First-principles data

According to RPBE, 4-atom Au cluster on the Pt(111) surface (adsorption only, no surface reaction) (remark: the same calculation in r2SCAN+rVV10 missed its lab check; a larger cell may hold a lower, longer shape) has an energy of the heaped or upright form less the flat-lying form of 0.07 eV.
At the PBEsol level, 6-atom Au cluster on the Ta(110) surface (adsorption only, no surface reaction) (remark: the same calculation in r2SCAN+rVV10 missed its lab check) shows an energy of the heaped or upright form less the flat-lying form of 1.61 eV.
According to PBEsol, a 2-atom Mo cluster on bare AlN(10-10) (unreacted with the surface) (remark: the same calculation in r2SCAN+rVV10 missed its lab check) has an energy of the heaped or upright form less the flat-lying form of 2.12 eV.
At the RPBE level, Mo_2 on TiN(111) whose next N layer is fully replaced by O (adsorption only, no surface reaction) (remark: the same calculation in r2SCAN+rVV10 missed its lab check; an idealized termination) shows an energy of the heaped or upright form less the flat-lying form of 0.30 eV.
At the rev-vdW-DF2 level, a 4-atom Ir cluster on monolayer MoSe2 (unreacted with the surface) (remark: the same calculation in r2SCAN+rVV10 missed its lab check) shows an energy of the heaped or upright form less the flat-lying form of -0.96 eV.
According to HSE06+D3(BJ)//r²SCAN+rVV10, Nb_6 cluster on 1L-MoS$_{2}$ (adsorption only, no surface reaction) (remark: the same calculation in r2SCAN+rVV10 missed its lab check) has an energy of the heaped or upright form less the flat-lying form of -2.07 eV.
At the r²SCAN+rVV10 level, a 3-atom tungsten cluster supported on clean CoSi$_{2}$(111) with Si-Co-Si trilayer termination (adsorption only, no surface reaction) (remark: this method missed its lab check; rests on an intact structure that is metastable against reacting with the surface) shows an energy of the heaped or upright form less the flat-lying form of 4.63 eV.
According to r²SCAN+rVV10, Ti_4 cluster on 1L-WS$_{2}$ (adsorption only, no surface reaction) (remark: this method missed its lab check) has an energy of the heaped or upright form less the flat-lying form of 0.08 eV.
At the PBEsol level, a 5-atom Ru cluster on bare β-Mo2N(001) (unreacted with the surface) (remark: the same calculation in r2SCAN+rVV10 missed its lab check) shows an energy of the heaped or upright form less the flat-lying form of 0.12 eV.
At the RPBE level, copper cluster (n = 4) on a bare NiAl(110) substrate (adsorption only, no surface reaction) (remark: the same calculation in r2SCAN+rVV10 missed its lab check) shows an energy of the heaped or upright form less the flat-lying form of 0.31 eV.
According to r²SCAN+rVV10, a 6-atom Co cluster on bare β-Si3N4(0001) (unreacted with the surface) (remark: this method missed its lab check; an atom lies within the surface; the surface is metastable, as it has a lower form) has an energy of the heaped or upright form less the flat-lying form of 1.01 eV.
According to PBEsol, Ru_4 on clean α-Al$_{2}$O$_{3}$(0001) (adsorption only, no surface reaction) (remark: the same calculation in r2SCAN+rVV10 missed its lab check; the flat form isn't level) has an energy of the heaped or upright form less the flat-lying form of 1.15 eV.